First-principles data

Within r2SCAN+rVV10, Mo/Cu(110) (single adatom, 3% biaxial tensile strain) (remark: this method missed its lab check on metal adatoms; one such structure, met by chance) is found to have an adsorption energy from the free atom, once it has entered or rearranged the surface of -3.583 eV.